orthorhombic Si4C [Imma] / r2SCAN meta-GGA (remark: doubtful: it includes the strain energy of another functional's geometry) / ΔHf: 0.49 eV per atom
CoPt3Si8 [Pmmm] / r2SCAN+rVV10 (remark: doubtful: it includes the strain energy of another functional's geometry) / ΔHf: -0.45 eV per atom
orthorhombic ZrWC2 [Pmm2] / DFT (PBEsol) (remark: doubtful: it includes the strain energy of another functional's geometry) / ΔHf: -0.08 eV per atom
monoclinic SnPtSe4 [P2/m] / SevenNet-0 (machine-learned potential) (remark: doubtful: it includes the strain energy of another functional's geometry) / ΔHf: -0.33 eV per atom
tetragonal Sm2NbVO8 [I-4] / DFT (PBEsol) / ΔHf: -2.93 eV per atom
monoclinic Pb2SeSO6 [Pm] / r2SCAN meta-GGA (remark: doubtful: it includes the strain energy of another functional's geometry) / ΔHf: -1.30 eV per atom
trigonal Hf3WFe8 [P3m1] / DFT (PBE) / ΔHf: -0.22 eV per atom
monoclinic SnMoTe4 [P2/m] / rev-vdW-DF2 / ΔHf: -0.08 eV per atom
Li3CuF6 [P21/c] / SevenNet-0 (machine-learned potential) / ΔHf: -2.29 eV per atom
trigonal TaMoN [P3m1] / DFT (PBE) / ΔHf: -0.46 eV per atom
orthorhombic CdBeH2F2 [Cmmm] / PBE+D3(BJ) / ΔHf: -1.15 eV per atom
monoclinic ScSb3Se2Te4 [Pm] / PBE+D3(BJ) / ΔHf: -0.47 eV per atom